Calculated properties

Calculations on the H_i defect in AlAs with r2SCAN yield an E(+/−) - E_VBM of 0.81 eV. With HSE06, we obtain for the Li_Mg defect in BaMg3TiN4 in Cm (site 2a at 0.18 0 0.56) an acceptor ionization energy (0/−) of 0.73 eV and an E_CBM - E(0/−) of 2.60 eV. With HSE06, we obtain for the Cu_i defect in Y2(CO3)3 in I213 (remark: further charges may be stable) an E(2+/+) - E_VBM of 2.04 eV, an E_CBM - E(2+/+) of 5.69 eV, an E(+/−) - E_VBM of 5.30 eV and an E_CBM - E(+/−) of 2.43 eV. Calculations on Pb on Bi's site in TlBiS2 in R-3m with r2SCAN+rVV10 with HSE06 band edges yield an acceptor ionization energy (0/−) of 0.00 eV and an E_CBM - E(0/−) of 0.83 eV. Calculations on the Sn_In defect in CaInF5 in C2/c with HSE06 yield an E(+/−) - E_VBM of 5.70 eV and an E_CBM - E(+/−) of 1.67 eV. With HSE06, we obtain for a vacancy of Si next to interstitial H in diamond cubic Si in Fd-3m an E(+/0) - E_VBM of 0.18 eV, a donor ionization energy (+/0) of 0.97 eV, an acceptor ionization energy (0/−) of 0.78 eV and an E_CBM - E(0/−) of 0.37 eV. With r2SCAN, we obtain for Be on Si's site next to interstitial F in 4H-SiC in P63mc (remark: the host may rearrange around Be_Si–F_i(+1); Be_Si–F_i can rearrange into a lower defect) an E(+/0) - E_VBM of -0.14 eV. With HSE06, we obtain for Ge on Al's site in Al4GeO8 in C2/m (site 4i at 0.24 0 0.64) an E(+/−) - E_VBM of 4.92 eV and an E_CBM - E(+/−) of 1.02 eV. With r2SCAN with HSE06 band edges, we obtain for the F_O defect in BaAl4O7 in Pnma (site 4c at 0.34 0.25 0.71) (remark: further charges may be stable) an E(+/−) - E_VBM of 5.35 eV and an E_CBM - E(+/−) of 0.68 eV. With DD-RSH-CAM, we obtain for W on Nb's site in wolframite-type ScNbO4 in P2/c an E(+/0) - E_VBM of 4.42 eV, a donor ionization energy (+/0) of 1.89 eV, an E(2−/3−) - E_VBM of 5.70 eV and an E_CBM - E(2−/3−) of 0.61 eV. Calculations on P on Si's site in Ca4MgSi2N6 in Fddd with r2SCAN with HSE06 band edges (remark: further charges may be stable) yield an E(+/−) - E_VBM of 2.97 eV and an E_CBM - E(+/−) of 0.68 eV. Calculations on the F_Te defect in hexagonal ZnTe in P63mc with DD-RSH-CAM yield an E(+/−) - E_VBM of 1.52 eV and an E_CBM - E(+/−) of 1.31 eV. Calculations on the N_O defect in CuAuGa2O4 in P-6m2 (site 2h at 1/3 2/3 0.32) with r2SCAN with HSE06 band edges yield an acceptor ionization energy (0/−) of 0.13 eV and an E_CBM - E(0/−) of 1.36 eV. Calculations on Ba on Ag's site in BaAgScS3 in Pnma with HSE06 yield an E(+/0) - E_VBM of 1.84 eV and a donor ionization energy (+/0) of 0.04 eV. Calculations on the H_i defect in Sr3Ga4O9 in P-1 with HSE06 yield an E(+/−) - E_VBM of 3.83 eV and an E_CBM - E(+/−) of 0.86 eV. Calculations on a nearest-neighbor H_i–V_Ge pair in tetragonal GeO2 with r2SCAN (remark: the host may rearrange around v_Ge–H_i(0); v_Ge–H_i can rearrange into a lower defect) yield an E(0/2−) - E_VBM of 0.36 eV.